Calculated properties

Crystal; Space group; Method; E_vac − EF [eV]; measured
MnP-type PtSi(111); -; r2SCAN; 5.14; PtSi (Pnma): work function = 5.4 eV (300 K)
orthorhombic Lu1 Pt2 Si1(211); Pnma; r2SCAN; 4.37; -